Calculated properties

When an ordered monolayer of the phosphonic acid C10H6F17O3P (R-PO(OH)2 → RPO3H* + H*, R = 1H,1H,2H,2H-perfluorodecyl, H* on a surface anion) on unmodified Cu2O (111) surface (2.15 molecules per square nanometre, with 2 in the computational cell) is calculated with rev-vdW-DF2 (remark: a non-stoichiometric surface may be more stable; a proton has passed between the heads, so the equation gives their average form; includes a rearrangement of the surface), the number of gauche dihedrals in the tail chains is 0 per cell, the average number of bonds formed with the substrate is 2 per molecule and the average O(molecule)–Cu(surface) bond distance is 1.95 Å.
When an ordered monolayer of the sulfonic acid C4H10O3S (R-SO3H → RSO3* + ½ H2, R = butyl) on bare Cu(111) surface (4.55 molecules per square nanometre, with 1 in the computational cell) is calculated with rev-vdW-DF2, the number of gauche dihedrals in the tail chains is 0 per cell, the average number of bonds formed with the substrate is 2 per molecule and the average O(molecule)–Cu(surface) bond distance is 2.00 Å.
When an ordered monolayer of the alcohol C18H38O (R-OH → RO* + H*, R = octadecyl, H* on a surface anion) on adsorbate-free monoclinic HfO2(001) surface (3.79 molecules per square nanometre, with 1 in the computational cell) is calculated with rev-vdW-DF2, the number of gauche dihedrals in the tail chains is 0 per cell, the average number of bonds formed with the substrate is 2 per molecule and the average O(molecule)–Hf(surface) bond distance is 2.16 Å.
When an ordered monolayer of the phosphonic acid C4H11O3P (R-PO(OH)2 → RPO3H* + H*, R = butyl, H* on a surface anion) on bare α-Al2O3(0001) (5.11 molecules per nm², 1 per cell) is calculated with rev-vdW-DF2 (remark: protons moved, so the layer isn't quite the equation's product; includes a rearrangement of the surface), the number of gauche dihedrals in the tail chains is 0 per cell, the average number of bonds formed with the substrate is 3 per molecule and the average O(molecule)–Al(surface) bond distance is 1.84 Å.
We ran rev-vdW-DF2 on an ordered monolayer of the carboxylic acid C13H26O2 (R-COOH → RCOO* + H*, R = dodecyl, H* on a surface anion) on anatase-type TiO2 with a clean exposed (101) plane (5.17 molecules per square nanometre, with 2 in the computational cell) and found that its number of gauche dihedrals in the tail chains is 0 per cell, its average number of bonds formed with the substrate is 1 per molecule and its average O(molecule)–Ti(surface) bond distance is 1.96 Å.
When an ordered monolayer of the carboxylic acid C5H10O2 (R-COOH → RCOO* + ½ H2, R = butyl) on bare Ru(0001) (4.54 molecules per nm², 2 per cell) is calculated with rev-vdW-DF2, the number of gauche dihedrals in the tail chains is 0 per cell, the average number of bonds formed with the substrate is 2 per molecule and the average O(molecule)–Ru(surface) bond distance is 2.09 Å.
We ran rev-vdW-DF2 on an ordered monolayer of the thiol C18H38S (R-SH → RS* + ½ H2, R = octadecyl) on bare Mo(110) (4.77 molecules per nm², 1 per cell) and found that its number of gauche dihedrals in the tail chains is 0 per cell, its average number of bonds formed with the substrate is 3 per molecule and its average S(molecule)–Mo(surface) bond distance is 2.48 Å.